First-principles data

r2SCAN ΔSCF on r2SCAN+rVV10 geometries gives a surface Ga atom (bonded to 3 N, and to C of the adsorbate; 0.2 Å above the adsorbate-free surface's top heavy atom) beside reacted Pt(MeCp)Me3 (split into C8H13Pt (on Ga and N) and CH3 (on Ga)) on bare GaN(10-10) (coverage 1.01 per nm²) (remark: its lab check passed, but had no case like this; its calibration, in a metal, may not carry over; other products may be lower) a BE(Ga 2p3/2) relative to E_vac of the surface prior to adsorption (single-line experimental calibration) of 1121.51 eV.
HSE06 ΔSCF on r2SCAN+rVV10 geometries gives a surface Ga atom (bonded to 3 O, and to N of the adsorbate; 0.1 Å below the adsorbate-free surface's top heavy atom) beside intact adsorbed aniline on pristine β-Ga₂O₃(010) (surface coverage 0.73 nm⁻²) (remark: its lab check passed, but had no case like this; the surface is metastable, as it has a lower form; its calibration, in a metal, may not carry over) a BE(Ga 2p3/2) relative to E_vac of the surface prior to adsorption (single-line experimental calibration) of 1123.06 eV.